Calculated properties

- ordered NiGa₀.₅Al₀.₅ [P4/mmm]: MACE-MPA-0 (machine-learned potential) volume 12.2 Å³/atom